First-principles data

Task: estimate the PBEsol result for a Cl_S center (site 2 of 2) in Sc6Se2S3 (space group C2/m) (on 1 of 9 sublattice sites).
Answer: substitution energy 1.73 eV

Q: What does HSE06 give for a Bi_S center (site 5 of 6) in mercury zinc sulfide HgZn5S6 (space group P3m1) (on 1 of 24 sublattice sites) (remark: doubtful)?
A: The total magnetic moment per cell is 0.000 Bohr magnetons and the largest atomic spin magnetic moment is 0.000 Bohr magnetons.

Q: What does r2SCAN give for a (100) slab of TaCo2Al5 intermetallic (space group I4/mmm) (d_slab = 5.8 Å)?
A: The surface energy γ is 2.19 J/m².

Q: What does HSE06 give for a (010) slab of Ti2W intermetallic (space group P21/m) (d_slab = 11.2 Å)?
A: The work function is 4.39 eV.

Task: estimate the HSE06 result for a Li_Ge× center in lithium lutetium palladium germanide LiLuPdGe (space group F-43m) (32-atom supercell).
Answer: calculated widest DOS gap near the Fermi level EF 0.386 eV and calculated gap between the highest occupied and lowest unoccupied levels 0.000 eV

Task: estimate the r2SCAN+rVV10 result for a Mn_Au center in Rb2AuBi intermetallic (space group Cmcm) (on 1 of 8 sublattice sites).
Answer: substitution energy 1.07 eV

Q: What does HSE06 give for a thin (110)-oriented layer of Y3Zn2Ga intermetallic (approximately 8 Å thick, with Sn on the outermost Ga sites)?
A: The electronic DOS in a window of about ±0.2 eV centered on the Fermi energy is 0.565 states/eV per atom.

Task: estimate the PBEsol result for the (10-11) surface of RuIr4 (space group R-3m) (4.7 Å film).
Answer: electronic DOS in a window of about ±0.2 eV centered on the Fermi energy 1.433 states/eV per atom

Q: What does HSE06 give for a (110) slab of IrCu8 intermetallic (space group I4/mmm) (d_slab = 10.8 Å)?
A: The calculated energy gap is 0.00 eV.

Task: estimate the SevenNet-l3i5 (machine-learned potential) result for Co3Ni5Cu2 intermetallic (space group P3m1).
Answer: isotropic shear modulus μ (Hill approximation) 72.95 GPa, modulus of elasticity (Hill average) 197.0 GPa, C11 342.2 GPa, C12 200.1 GPa, C13 137.8 GPa and C33 346.5 GPa

Q: What does PET-OMat-S (machine-learned potential) give for the yttrium iron chromium silicide YFeCrSi2 (space group I-4m2)?
A: The compression modulus is 121 GPa.

Task: estimate the vdW-DF3-opt2 result for a (11-20) slab of HfCu2 intermetallic (space group P6/mmm) (d_slab = 6.3 Å).
Answer: electronic DOS in a window of about ±0.2 eV centered on the Fermi energy 1.047 states/eV per atom

Q: What does HSE06 give for alpha-Zn3P2?
A: The calculated widest DOS gap near the Fermi level EF is 1.165 eV and the calculated gap between the highest occupied and lowest unoccupied levels is 1.165 eV.
Experimentally, it has a band gap of 1.5 eV.

Task: estimate the PBEsol result for a (110) slab of potassium gold chloride K5AuCl4 (space group C2/m) (d_slab = 12.6 Å).
Answer: VBM depth below vacuum 5.18 eV

Q: What does MS1 give for RhSn2 (space group I4/mcm)?
A: The electronic DOS in a window of about ±0.4 eV centered on the Fermi energy is 0.366 states/eV per atom.

Task: estimate the rev-vdW-DF2 result for an In_Nb center (site 2 of 2) in niobium selenide NbSe2 (space group P63/mmc) (on 1 of 12 sublattice sites).
Answer: electronic DOS in a window of about ±0.4 eV centered on the Fermi energy 0.610 states/eV per atom

Task: estimate the r2SCAN result for a H_i× center in tin germanide Sn3Ge5 (space group P-4m2) (Sn-rich limit, 32-atom supercell).
Answer: formation energy E_f 1.17 eV

Task: estimate the r2SCAN+D3(BJ)-ATM result for the yttrium bromide YBr3 (space group R-3).
Answer: electron effective mass m* 1.67 mₑ

Q: What does EV93 give for Sn substituting for Ti in corundum-type Ti2O3 (space group R-3c) (1 in 16) (remark: doubtful: the average over energy may be far from the value at the Fermi level itself, and can even change the other way)?
A: The electronic DOS in a window of about ±0.4 eV centered on the Fermi energy is 0.501 states/eV per atom.

Task: estimate the vdW-DF3-opt2 result for a V_Zn× center in Sc2HfZn6 intermetallic (space group P6/mmm) (27-atom supercell, elemental reference states) (remark: doubtful: it includes the strain energy of another functional's geometry).
Answer: formation energy E_f 1.90 eV

Task: estimate the r2SCAN result for Bi substituting for As in zinc-blende AlAs (space group F-43m) (1 in 27).
Answer: a-axis lattice constant 5.703 angstrom, average nearest-neighbor distance at the 4-coordinate dopant site 2.640 angstrom and relative change in volume per atom 1.286 %

Task: estimate the r2SCAN result for a (10-11) slab of In2Au2Sn intermetallic (space group P-3m1) (d_slab = 10.1 Å).
Answer: surface energy γ 0.60 J/m²

Q: What does r2SCAN+rVV10 give for a Sb_Te center (site 3 of 6) in Zn3Cd4SeTe6 (space group R3m) (on 1 of 18 sublattice sites) (remark: doubtful: it includes the strain energy of another functional's geometry)?
A: The substitution energy is 1.67 eV.

Task: estimate the PBEsol result for a (010) slab of PtPd5Cu6 intermetallic (space group Cmmm) (d_slab = 12.6 Å) (remark: doubtful).
Answer: electronic DOS in a window of about ±0.2 eV centered on the Fermi energy 1.141 states/eV per atom

Task: estimate the PET-OMat-S (machine-learned potential) result for a (101) slab of lanthanum nickel silicide LaNi4Si2 (space group I4/mcm) (d_slab = 5.1 Å).
Answer: surface energy γ 1.25 J/m²

Task: estimate the optB86b-vdW+U+SOC result for a (010) slab of sodium uranium oxide Na2UO3 (space group C2/m) (d_slab = 5.1 Å).
Answer: CBM depth below vacuum 2.69 eV

Q: What does MACE-MPA-0+D3(BJ) (machine-learned potential) give for HfSeHI (space group R3m)?
A: The mean atomic volume is 20.7 A^3/atom.

Q: What does vdW-DF3-opt2 give for the magnesium rhodium germanide Mg4Rh5Ge (space group P4/mmm)?
A: The electronic DOS in a window of about ±0.2 eV centered on the Fermi energy is 0.460 states/eV per atom.

Task: estimate the HISS result for Fe4CoPt3 intermetallic (space group I4/mmm) (remark: doubtful: the cells may be in different spin or electronic states, so their differences needn't come from the stated change).
Answer: magnetic moment per atom 1.96 Bohr magnetons per atom

Q: What does LDA give for In substituting for Sn (site 3 of 3) in Sn5Se6 (space group C2/m) (20% In)?
A: The electronic DOS in a window of about ±0.4 eV centered on the Fermi energy is 0.361 states/eV per atom.

Task: estimate the r2SCAN result for GdCd2 intermetallic (space group P6/mmm).
Answer: calculated energy gap 0.00 eV

Task: estimate the LDA result for a V_Se× center (site 3 of 3) in palladium niobium selenide PdNb2Se6 (space group C2/m) (27-atom supercell).
Answer: electronic DOS in a window of about ±0.4 eV centered on the Fermi energy 0.334 states/eV per atom